Computed values

Ti on Al's site in luzonite Ga3AlAs4 (P-43m) (an ordered alloy) was studied in DD-RSH-CAM, where its distance between Ti and its nearest neighbor As in the +1 charge state equals 2.46 angstrom, its displacement of Ti from the lattice site in charge state +1 equals 0.02 angstrom, its distance between Ti and its nearest neighbor As in the 0 charge state equals 2.52 angstrom, its displacement of Ti from the lattice site in charge state 0 equals 0.01 angstrom, its distance between Ti and its nearest neighbor As in the -1 charge state equals 2.56 angstrom and its displacement of Ti from the lattice site in charge state -1 equals 0.01 angstrom.